First-principles data

Formula; Case; Functional; Surface energy [J/m2]
tetragonal tungsten disilicide(110) surface; 6.8 Å thick film; GGA-PBEsol; 2.52